Q: What does HSE06 give for the Zr-Ti-Al compound ZrTi2Al2 (P4/mbm)?
A: The calculated band-gap energy is 0.00 eV.

Task: estimate the HISS+SOC result for the Cu-Ag-In compound Cu4AgIn (Cmmm).
Answer: average volume per atom 14.4 Å^3/atom

Q: What does r²SCAN+SOC give for the Mo-Ru-Cu-Rh compound Mo2Ru3Cu2Rh (Amm2)?
A: The calculated band-gap energy is 0.00 eV.

Q: What does r2SCAN give for Sr3Fe2O5 (strontium iron oxide) (Immm) (at 6 GPa)?
A: The lowest Γ-point phonon frequency excluding acoustic modes (imaginary reported as negative) is 89.61 cm-1.

Q: What does LDA give for Ga3SbS3 (Cm)?
A: The formation energy is -0.58 eV atom⁻¹.

Q: What does PBEsol give for Ga2NP (R3m) (+1.5% biaxial strain in the (0001) plane)?
A: The average volume per atom is 15.9 Å^3/atom.

Task: estimate the LDA result for CdHg6Te7 (cadmium mercury telluride) (R3m).
Answer: formation energy -0.13 eV atom⁻¹

Q: What does HSE06 give for cubic SrF2?
A: The calculated lowest direct band-gap energy E_dir is 9.099 eV.